Computed values

orthorhombic Ti3Ru in Immm / r²SCAN / interband ε2 (0.5 eV) 54 / interband ε2 (0.75 eV) 42 / interband ε2 (1 eV) 27 / interband ε2 (1.25 eV) 27 / interband ε2 (1.5 eV) 33 / interband ε2 (2 eV) 28
tetragonal V3MoRu2 in P4/mmm / r²SCAN / interband ε2 (0.5 eV) 86 / interband ε2 (0.75 eV) 75 / interband ε2 (1 eV) 62 / interband ε2 (1.25 eV) 58 / interband ε2 (1.5 eV) 40 / interband ε2 (2 eV) 35
tetragonal dinickel boride in I4/mcm / r²SCAN / interband ε2 (0.5 eV) 39 / interband ε2 (0.75 eV) 27 / interband ε2 (1 eV) 29 / interband ε2 (1.25 eV) 26 / interband ε2 (1.5 eV) 22 / interband ε2 (2 eV) 21
CrNiRh2 in Pmmm / r²SCAN / interband ε2 (3 eV) 21 / interband ε2 (5 eV) 6.0